Relaxed structures from a DFT study of CH2CCHCCH2 adsorbed on Al/Cu-terminated η2-CuAl(001) (axes b < c < a)

They can include metastable forms and reference structures, such as a clean host or a free molecule. Learned potentials proposed many of the starting structures, and made any amorphous part.

A slab (Al60C5Cu55H5), relaxed in rev-vdW-DF2 with the first 80 atoms held:
125
Lattice="11.861 0 0 -5.7262 10.3872 0 0 0 27.5" pbc="T T F"
Al 3.222 1.439 6
Cu 5.719 1.651 6.026
Al -0.295 3.516 6
Cu 2.202 3.728 6.026
Al 8.048 5.594 6
Cu -1.315 5.806 6.026
Al 4.531 7.671 6
Cu 7.028 7.883 6.026
Al 1.013 9.749 6
Cu 3.511 9.961 6.026
Al 8.217 1.863 6.053
Al 4.699 3.94 6.053
Al 1.182 6.018 6.053
Al -2.335 8.095 6.053
Al 6.008 10.173 6.053
Cu 1.074 1.818 7.314
Cu 9.417 3.895 7.314
Cu 5.9 5.973 7.314
Cu 2.382 8.05 7.314
Cu -1.135 10.128 7.314
Cu 10.333 1.429 7.399
Cu 6.815 3.507 7.399
Cu 3.298 5.584 7.399
Cu -0.219 7.662 7.399
Cu -3.737 9.739 7.399
Al 5.745 1.694 8.638
Al 2.228 3.772 8.638
Al -1.29 5.849 8.638
Al 7.054 7.926 8.638
Al 3.536 10.004 8.638
Al 2.954 0.985 8.86
Al -0.563 3.063 8.86
Al 7.78 5.14 8.86
Al 4.263 7.217 8.86
Al 0.745 9.295 8.86
Al 0.163 0.276 9.083
Al 8.507 2.353 9.083
Al 4.989 4.431 9.083
Al 1.472 6.508 9.083
Al -2.046 8.586 9.083
Cu 7.436 0.541 10.321
Cu 3.919 2.618 10.321
Cu 0.401 4.696 10.321
Cu -3.116 6.773 10.321
Cu 5.227 8.851 10.321
Cu 4.834 0.152 10.406
Cu 1.317 2.229 10.406
Cu -2.201 4.307 10.406
Cu 6.143 6.384 10.406
Cu 2.625 8.462 10.406
Al 9.552 0.107 11.668
Cu 0.189 0.319 11.694
Al 2.686 0.531 11.72
Al 6.035 2.185 11.668
Cu 8.532 2.397 11.694
Al -0.832 2.608 11.72
Al 2.517 4.262 11.668
Cu 5.015 4.474 11.694
Al 7.512 4.686 11.72
Al -1 6.34 11.668
Cu 1.497 6.551 11.694
Al 3.995 6.763 11.72
Al -4.518 8.417 11.668
Cu -2.02 8.629 11.694
Al 0.477 8.841 11.72
Cu 7.404 0.486 12.982
Cu 3.886 2.564 12.982
Cu 0.369 4.641 12.982
Cu -3.148 6.718 12.982
Cu 5.195 8.796 12.982
Cu 4.802 0.097 13.067
Cu 1.284 2.175 13.067
Cu -2.233 4.252 13.067
Cu 6.111 6.33 13.067
Cu 2.593 8.407 13.067
Al 0.214 0.362 14.305
Al 8.557 2.44 14.305
Al 5.04 4.517 14.305
Al 1.523 6.595 14.305
Al -1.995 8.672 14.305
Al 2.268 3.844 14.525
Al -1.246 5.919 14.531
Al 7.107 7.993 14.527
Al 5.739 1.716 14.605
Al 3.565 10.027 14.583
Al 2.947 1.046 14.748
Al -0.536 3.114 14.738
Al 7.816 5.189 14.732
Al 4.311 7.235 14.728
Al 0.754 9.307 14.696
Cu 7.676 0.94 16.048
Cu 10.226 1.322 16.02
Cu 6.769 3.369 15.988
Cu 3.2 5.452 16.068
Cu -0.301 7.523 16.067
Cu 5.48 9.273 16.117
Cu -3.801 9.599 16.08
Cu 4.185 3.04 16.168
Cu 0.644 5.13 16.186
Cu -2.845 7.206 16.189
Al 5.41 5.115 17.091
Al 1.926 7.304 17.102
Al -1.557 9.374 17.112
Al 0.538 0.946 17.155
Cu 3.056 1.151 17.25
Cu -0.514 3.176 17.242
Cu 7.856 5.254 17.222
Cu 4.365 7.379 17.209
Cu 0.866 9.488 17.167
Al 1.986 3.37 17.292
Al -1.587 5.345 17.256
Al 6.826 7.539 17.296
Al 8.765 2.811 17.562
Al 3.425 9.787 17.565
Al 5.646 1.492 17.652
C 7.858 1.922 19.134
C 9.587 0.098 19.386
C 6.44 2.274 19.378
H 6.206 3.352 19.378
C 8.439 0.891 19.827
H 5.648 9.385 19.786
C 4.891 10.087 20.156
H 6.007 1.795 20.274
H 7.906 0.499 20.712
H 10.752 0.052 21.186

A slab (Al60C5Cu55H5), relaxed in rev-vdW-DF2 with the first 80 atoms held:
125
Lattice="11.861 0 0 -5.7262 10.3872 0 0 0 27.5" pbc="T T F"
Al 3.222 1.439 6
Cu 5.719 1.651 6.026
Al -0.295 3.516 6
Cu 2.202 3.728 6.026
Al 8.048 5.594 6
Cu -1.315 5.806 6.026
Al 4.531 7.671 6
Cu 7.028 7.883 6.026
Al 1.013 9.749 6
Cu 3.511 9.961 6.026
Al 8.217 1.863 6.053
Al 4.699 3.94 6.053
Al 1.182 6.018 6.053
Al -2.335 8.095 6.053
Al 6.008 10.173 6.053
Cu 1.074 1.818 7.314
Cu 9.417 3.895 7.314
Cu 5.9 5.973 7.314
Cu 2.382 8.05 7.314
Cu -1.135 10.128 7.314
Cu 10.333 1.429 7.399
Cu 6.815 3.507 7.399
Cu 3.298 5.584 7.399
Cu -0.219 7.662 7.399
Cu -3.737 9.739 7.399
Al 5.745 1.694 8.638
Al 2.228 3.772 8.638
Al -1.29 5.849 8.638
Al 7.054 7.926 8.638
Al 3.536 10.004 8.638
Al 2.954 0.985 8.86
Al -0.563 3.063 8.86
Al 7.78 5.14 8.86
Al 4.263 7.217 8.86
Al 0.745 9.295 8.86
Al 0.163 0.276 9.083
Al 8.507 2.353 9.083
Al 4.989 4.431 9.083
Al 1.472 6.508 9.083
Al -2.046 8.586 9.083
Cu 7.436 0.541 10.321
Cu 3.919 2.618 10.321
Cu 0.401 4.696 10.321
Cu -3.116 6.773 10.321
Cu 5.227 8.851 10.321
Cu 4.834 0.152 10.406
Cu 1.317 2.229 10.406
Cu -2.201 4.307 10.406
Cu 6.143 6.384 10.406
Cu 2.625 8.462 10.406
Al 9.552 0.107 11.668
Cu 0.189 0.319 11.694
Al 2.686 0.531 11.72
Al 6.035 2.185 11.668
Cu 8.532 2.397 11.694
Al -0.832 2.608 11.72
Al 2.517 4.262 11.668
Cu 5.015 4.474 11.694
Al 7.512 4.686 11.72
Al -1 6.34 11.668
Cu 1.497 6.551 11.694
Al 3.995 6.763 11.72
Al -4.518 8.417 11.668
Cu -2.02 8.629 11.694
Al 0.477 8.841 11.72
Cu 7.404 0.486 12.982
Cu 3.886 2.564 12.982
Cu 0.369 4.641 12.982
Cu -3.148 6.718 12.982
Cu 5.195 8.796 12.982
Cu 4.802 0.097 13.067
Cu 1.284 2.175 13.067
Cu -2.233 4.252 13.067
Cu 6.111 6.33 13.067
Cu 2.593 8.407 13.067
Al 0.214 0.362 14.305
Al 8.557 2.44 14.305
Al 5.04 4.517 14.305
Al 1.523 6.595 14.305
Al -1.995 8.672 14.305
Al 2.208 3.834 14.547
Al -1.262 5.922 14.521
Al 7.093 7.994 14.546
Al 3.589 10.073 14.52
Al 5.797 1.712 14.556
Al -0.585 3.117 14.727
Al 4.297 7.271 14.732
Al 0.811 9.306 14.741
Al 2.979 1.007 14.798
Al 7.802 5.189 14.756
Cu 4.11 2.985 15.917
Cu 6.699 3.376 16.034
Cu 3.24 5.444 15.97
Cu 10.264 1.278 16.066
Cu 0.628 5.127 16.128
Cu -0.303 7.514 16.06
Cu -3.824 9.602 16.11
Cu 7.714 0.957 16.164
Cu -2.882 7.204 16.195
Cu 5.493 9.273 16.196
Al -1.575 9.372 17.038
Al 0.625 1.056 17.124
Al 8.892 3.037 17.115
Cu -0.497 3.228 17.221
Al 1.879 7.139 17.169
Cu 4.342 7.294 17.225
Cu 0.84 9.443 17.247
Cu 7.807 5.244 17.262
Al -1.546 5.45 17.294
Al 6.754 7.425 17.277
Al 3.3 9.56 17.284
Cu 3.066 1.229 17.36
Al 5.68 1.421 17.474
Al 1.997 3.554 17.496
Al 5.205 4.839 17.518
C 4.529 2.228 18.897
C 4.38 3.735 19.09
C 2.962 4.188 19.129
C 3.642 1.385 19.549
H 3.838 0.313 19.645
H 4.953 4.008 20.002
C 2.434 5.046 20.027
H 1.389 5.37 19.968
H 2.856 1.787 20.201
H 3.015 5.455 20.865

A slab (Al60C5Cu55H5), relaxed in rev-vdW-DF2 with the first 80 atoms held:
125
Lattice="11.861 0 0 -5.7262 10.3872 0 0 0 27.5" pbc="T T F"
Al 3.222 1.439 6
Cu 5.719 1.651 6.026
Al -0.295 3.516 6
Cu 2.202 3.728 6.026
Al 8.048 5.594 6
Cu -1.315 5.806 6.026
Al 4.531 7.671 6
Cu 7.028 7.883 6.026
Al 1.013 9.749 6
Cu 3.511 9.961 6.026
Al 8.217 1.863 6.053
Al 4.699 3.94 6.053
Al 1.182 6.018 6.053
Al -2.335 8.095 6.053
Al 6.008 10.173 6.053
Cu 1.074 1.818 7.314
Cu 9.417 3.895 7.314
Cu 5.9 5.973 7.314
Cu 2.382 8.05 7.314
Cu -1.135 10.128 7.314
Cu 10.333 1.429 7.399
Cu 6.815 3.507 7.399
Cu 3.298 5.584 7.399
Cu -0.219 7.662 7.399
Cu -3.737 9.739 7.399
Al 5.745 1.694 8.638
Al 2.228 3.772 8.638
Al -1.29 5.849 8.638
Al 7.054 7.926 8.638
Al 3.536 10.004 8.638
Al 2.954 0.985 8.86
Al -0.563 3.063 8.86
Al 7.78 5.14 8.86
Al 4.263 7.217 8.86
Al 0.745 9.295 8.86
Al 0.163 0.276 9.083
Al 8.507 2.353 9.083
Al 4.989 4.431 9.083
Al 1.472 6.508 9.083
Al -2.046 8.586 9.083
Cu 7.436 0.541 10.321
Cu 3.919 2.618 10.321
Cu 0.401 4.696 10.321
Cu -3.116 6.773 10.321
Cu 5.227 8.851 10.321
Cu 4.834 0.152 10.406
Cu 1.317 2.229 10.406
Cu -2.201 4.307 10.406
Cu 6.143 6.384 10.406
Cu 2.625 8.462 10.406
Al 9.552 0.107 11.668
Cu 0.189 0.319 11.694
Al 2.686 0.531 11.72
Al 6.035 2.185 11.668
Cu 8.532 2.397 11.694
Al -0.832 2.608 11.72
Al 2.517 4.262 11.668
Cu 5.015 4.474 11.694
Al 7.512 4.686 11.72
Al -1 6.34 11.668
Cu 1.497 6.551 11.694
Al 3.995 6.763 11.72
Al -4.518 8.417 11.668
Cu -2.02 8.629 11.694
Al 0.477 8.841 11.72
Cu 7.404 0.486 12.982
Cu 3.886 2.564 12.982
Cu 0.369 4.641 12.982
Cu -3.148 6.718 12.982
Cu 5.195 8.796 12.982
Cu 4.802 0.097 13.067
Cu 1.284 2.175 13.067
Cu -2.233 4.252 13.067
Cu 6.111 6.33 13.067
Cu 2.593 8.407 13.067
Al 0.214 0.362 14.305
Al 8.557 2.44 14.305
Al 5.04 4.517 14.305
Al 1.523 6.595 14.305
Al -1.995 8.672 14.305
Al 5.797 1.757 14.528
Al 2.275 3.839 14.526
Al -1.216 5.928 14.521
Al 7.081 7.965 14.554
Al 3.509 10.025 14.607
Al 2.979 1.032 14.708
Al -0.533 3.111 14.724
Al 7.825 5.147 14.72
Al 4.269 7.227 14.691
Al 0.735 9.354 14.785
Cu 10.255 1.299 15.976
Cu -2.876 7.167 16.032
Cu 5.454 9.242 16.029
Cu -3.802 9.615 15.989
Cu 6.72 3.362 16.066
Cu 3.213 5.447 16.061
Cu -0.347 7.558 16.146
Cu 7.709 0.94 16.249
Cu 4.172 3.04 16.166
Cu 0.667 5.136 16.174
Al 8.92 3.042 17.102
Al 5.43 5.198 17.109
Al 1.933 7.279 17.117
Cu 3.004 1.092 17.182
Cu -0.49 3.195 17.201
Al 1.948 3.282 17.242
Cu 7.869 5.298 17.2
Cu 4.37 7.392 17.169
Al 5.438 1.194 17.258
Al -1.532 5.467 17.269
Cu 0.833 9.429 17.319
Al 0.455 0.792 17.383
Al 6.914 7.682 17.451
Al -1.861 9.102 17.643
Al 3.51 9.756 17.7
C -4.118 8.644 18.994
C 5.814 10.279 18.99
H 9.83 1.162 19.408
H -2.417 7.371 19.432
C -2.766 8.416 19.446
C 10.194 0.123 19.454
C -5.074 9.475 19.623
H -2.436 8.951 20.349
H 4.15 10.001 20.377
H -5.057 9.496 20.728

A slab (Al60C5Cu55H5), relaxed in rev-vdW-DF2 with the first 80 atoms held:
125
Lattice="11.861 0 0 -5.7262 10.3872 0 0 0 27.5" pbc="T T F"
Al 3.222 1.439 6
Cu 5.719 1.651 6.026
Al -0.295 3.516 6
Cu 2.202 3.728 6.026
Al 8.048 5.594 6
Cu -1.315 5.806 6.026
Al 4.531 7.671 6
Cu 7.028 7.883 6.026
Al 1.013 9.749 6
Cu 3.511 9.961 6.026
Al 8.217 1.863 6.053
Al 4.699 3.94 6.053
Al 1.182 6.018 6.053
Al -2.335 8.095 6.053
Al 6.008 10.173 6.053
Cu 1.074 1.818 7.314
Cu 9.417 3.895 7.314
Cu 5.9 5.973 7.314
Cu 2.382 8.05 7.314
Cu -1.135 10.128 7.314
Cu 10.333 1.429 7.399
Cu 6.815 3.507 7.399
Cu 3.298 5.584 7.399
Cu -0.219 7.662 7.399
Cu -3.737 9.739 7.399
Al 5.745 1.694 8.638
Al 2.228 3.772 8.638
Al -1.29 5.849 8.638
Al 7.054 7.926 8.638
Al 3.536 10.004 8.638
Al 2.954 0.985 8.86
Al -0.563 3.063 8.86
Al 7.78 5.14 8.86
Al 4.263 7.217 8.86
Al 0.745 9.295 8.86
Al 0.163 0.276 9.083
Al 8.507 2.353 9.083
Al 4.989 4.431 9.083
Al 1.472 6.508 9.083
Al -2.046 8.586 9.083
Cu 7.436 0.541 10.321
Cu 3.919 2.618 10.321
Cu 0.401 4.696 10.321
Cu -3.116 6.773 10.321
Cu 5.227 8.851 10.321
Cu 4.834 0.152 10.406
Cu 1.317 2.229 10.406
Cu -2.201 4.307 10.406
Cu 6.143 6.384 10.406
Cu 2.625 8.462 10.406
Al 9.552 0.107 11.668
Cu 0.189 0.319 11.694
Al 2.686 0.531 11.72
Al 6.035 2.185 11.668
Cu 8.532 2.397 11.694
Al -0.832 2.608 11.72
Al 2.517 4.262 11.668
Cu 5.015 4.474 11.694
Al 7.512 4.686 11.72
Al -1 6.34 11.668
Cu 1.497 6.551 11.694
Al 3.995 6.763 11.72
Al -4.518 8.417 11.668
Cu -2.02 8.629 11.694
Al 0.477 8.841 11.72
Cu 7.404 0.486 12.982
Cu 3.886 2.564 12.982
Cu 0.369 4.641 12.982
Cu -3.148 6.718 12.982
Cu 5.195 8.796 12.982
Cu 4.802 0.097 13.067
Cu 1.284 2.175 13.067
Cu -2.233 4.252 13.067
Cu 6.111 6.33 13.067
Cu 2.593 8.407 13.067
Al 0.214 0.362 14.305
Al 8.557 2.44 14.305
Al 5.04 4.517 14.305
Al 1.523 6.595 14.305
Al -1.995 8.672 14.305
Al 2.275 3.839 14.52
Al -1.254 5.911 14.548
Al 7.121 8.003 14.531
Al 3.602 10.036 14.497
Al 5.717 1.747 14.565
Al -0.527 3.113 14.686
Al 4.316 7.223 14.723
Al 2.93 1.042 14.783
Al 7.804 5.183 14.763
Al 0.75 9.317 14.781
Cu 7.657 0.871 15.895
Cu 10.263 1.31 15.888
Cu 6.765 3.322 16.06
Cu 3.209 5.43 16.059
Cu -0.312 7.526 16.106
Cu 5.475 9.24 16.071
Cu 4.151 3.035 16.221
Cu 0.656 5.133 16.173
Cu -2.866 7.196 16.195
Cu -3.902 9.639 16.164
Al -1.606 9.387 17.044
Cu -0.555 3.207 17.142
Al 5.409 5.089 17.119
Al 1.911 7.237 17.132
Al 1.886 3.267 17.246
Cu 4.373 7.325 17.212
Cu 3.003 1.125 17.324
Cu 7.878 5.202 17.273
Al -1.554 5.399 17.29
Al 6.816 7.51 17.293
Al 3.397 9.614 17.343
Al 8.838 2.747 17.403
Cu 0.895 9.489 17.351
Al 5.597 1.478 17.514
Al 0.244 0.862 17.573
C 9.47 0.483 18.873
C 6.946 0.833 18.892
C 8.372 1.354 19.1
C 10.824 0.589 19.341
H 5.533 9.987 19.57
C 0.874 10.074 19.588
H -0.169 9.762 19.695
H 8.421 2.062 19.95
H 11.056 1.334 20.118
H 1.595 9.557 20.233

A slab (Al60C5Cu55H5), relaxed in rev-vdW-DF2 with the first 80 atoms held:
125
Lattice="11.861 0 0 -5.7262 10.3872 0 0 0 27.5" pbc="T T F"
Al 3.222 1.439 6
Cu 5.719 1.651 6.026
Al -0.295 3.516 6
Cu 2.202 3.728 6.026
Al 8.048 5.594 6
Cu -1.315 5.806 6.026
Al 4.531 7.671 6
Cu 7.028 7.883 6.026
Al 1.013 9.749 6
Cu 3.511 9.961 6.026
Al 8.217 1.863 6.053
Al 4.699 3.94 6.053
Al 1.182 6.018 6.053
Al -2.335 8.095 6.053
Al 6.008 10.173 6.053
Cu 1.074 1.818 7.314
Cu 9.417 3.895 7.314
Cu 5.9 5.973 7.314
Cu 2.382 8.05 7.314
Cu -1.135 10.128 7.314
Cu 10.333 1.429 7.399
Cu 6.815 3.507 7.399
Cu 3.298 5.584 7.399
Cu -0.219 7.662 7.399
Cu -3.737 9.739 7.399
Al 5.745 1.694 8.638
Al 2.228 3.772 8.638
Al -1.29 5.849 8.638
Al 7.054 7.926 8.638
Al 3.536 10.004 8.638
Al 2.954 0.985 8.86
Al -0.563 3.063 8.86
Al 7.78 5.14 8.86
Al 4.263 7.217 8.86
Al 0.745 9.295 8.86
Al 0.163 0.276 9.083
Al 8.507 2.353 9.083
Al 4.989 4.431 9.083
Al 1.472 6.508 9.083
Al -2.046 8.586 9.083
Cu 7.436 0.541 10.321
Cu 3.919 2.618 10.321
Cu 0.401 4.696 10.321
Cu -3.116 6.773 10.321
Cu 5.227 8.851 10.321
Cu 4.834 0.152 10.406
Cu 1.317 2.229 10.406
Cu -2.201 4.307 10.406
Cu 6.143 6.384 10.406
Cu 2.625 8.462 10.406
Al 9.552 0.107 11.668
Cu 0.189 0.319 11.694
Al 2.686 0.531 11.72
Al 6.035 2.185 11.668
Cu 8.532 2.397 11.694
Al -0.832 2.608 11.72
Al 2.517 4.262 11.668
Cu 5.015 4.474 11.694
Al 7.512 4.686 11.72
Al -1 6.34 11.668
Cu 1.497 6.551 11.694
Al 3.995 6.763 11.72
Al -4.518 8.417 11.668
Cu -2.02 8.629 11.694
Al 0.477 8.841 11.72
Cu 7.404 0.486 12.982
Cu 3.886 2.564 12.982
Cu 0.369 4.641 12.982
Cu -3.148 6.718 12.982
Cu 5.195 8.796 12.982
Cu 4.802 0.097 13.067
Cu 1.284 2.175 13.067
Cu -2.233 4.252 13.067
Cu 6.111 6.33 13.067
Cu 2.593 8.407 13.067
Al 0.214 0.362 14.305
Al 8.557 2.44 14.305
Al 5.04 4.517 14.305
Al 1.523 6.595 14.305
Al -1.995 8.672 14.305
Al 2.269 3.861 14.521
Al 3.59 10.071 14.53
Al 5.719 1.685 14.609
Al -1.227 5.864 14.593
Al 7.04 7.989 14.591
Al -0.499 3.09 14.739
Al 7.814 5.145 14.671
Al 2.952 1.057 14.766
Al 4.266 7.29 14.76
Al 0.783 9.307 14.753
Cu 6.735 3.366 15.89
Cu -2.903 7.151 15.979
Cu 7.68 0.979 16.096
Cu 10.261 1.295 16.065
Cu 3.175 5.487 16.055
Cu -0.361 7.536 16.146
Cu -3.789 9.601 16.089
Cu 4.198 3.085 16.198
Cu 0.622 5.216 16.287
Cu 5.545 9.313 16.262
Al 5.37 5.194 17.044
Al 0.619 1.057 17.096
Cu 7.753 5.228 17.089
Al 1.908 7.301 17.115
Al -1.557 9.438 17.102
Cu -0.527 3.285 17.223
Cu 3.109 1.208 17.282
Al 8.915 2.918 17.343
Al 1.987 3.43 17.294
Cu 4.406 7.411 17.27
Cu 0.85 9.534 17.251
Al 3.331 9.68 17.315
Al -1.638 5.499 17.565
Al 6.975 7.647 17.613
Al 5.73 1.633 17.672
C 7.769 3.422 18.897
C -3.219 5.862 18.876
C 6.713 2.51 19.342
C 7.762 4.796 19.282
C -3.678 7.238 19.262
H -2.878 7.994 19.306
H 7.127 1.565 19.733
H 6.945 5.103 19.965
H 5.991 2.939 20.06
H 7.617 7.249 20.208
